First-principles data

Compound & Case & Functional & Remark & Result \\
\hline
amorphous HfO2 film on amorphous InGa3Zn2O8 & O vacancy with added N (charge +3; spin moment 2 μB; 0.1 Å into the amorphous HfO2 from the interface; nearest its centre are N at 0.0 Å, O at 1.2 Å and In at 2.3 Å) in a stack & PBEsol on HSE06 geometries & atoms' shifts narrowly missed their lab check; one small model of the interface; includes a wider rearrangement of the stack; atoms move off their sites & defect-induced initial-state O 1s core-level shift for one atom 1.2 Å from the defect center 3.14 eV; defect-induced initial-state In 3d core-level shift for one atom 2.3 Å from the defect center 0.58 eV; defect-induced initial-state Hf 4f core-level shift for one atom 2.6 Å from the defect center 0.47 eV; initial-state O 1s core-electron binding energy shift (ΔCEBE) induced by the defect on one atom lying 2.8 Å from its centre, the lower in value of 2 classes at that radius 0.31 eV; initial-state contribution to the defect-induced O 1s binding-energy shift ΔEB of an individual atom 2.8 Å from the defect center (algebraically higher of 2 distinct shifts at that distance) 0.47 eV; initial-state O 1s core-electron binding energy shift (ΔCEBE) induced by the defect on one atom lying 2.9 Å from its centre, the lower in value of 2 classes at that radius 0.11 eV \\
amorphous HfO2 on single-layer WSe2 & O vacancy (charge +2; 1.5 Å into the amorphous HfO2 from the interface; nearest its centre are O at 1.4 Å, O at 2.0 Å and Hf at 2.0 Å) in a stack & PBEsol on HSE06+D3(BJ) geometries & atoms' shifts narrowly missed their lab check; one small model of the interface; includes a wider rearrangement of the stack & defect-induced initial-state O 1s core-level shift for one atom 3.7 Å from the defect center 0.53 eV; initial-state Se 3d core-electron binding energy shift (ΔCEBE) induced by the defect on one atom lying 3.7 Å from its centre, the lower in value of 2 classes at that radius -0.02 eV; initial-state contribution to the defect-induced Se 3d binding-energy shift ΔEB of an individual atom 3.7 Å from the defect center (algebraically higher of 2 distinct shifts at that distance) 0.04 eV; defect-induced initial-state O 1s core-level shift for one atom 3.8 Å from the defect center 0.37 eV; defect-induced initial-state O 1s core-level shift for one atom 3.9 Å from the defect center 0.52 eV \\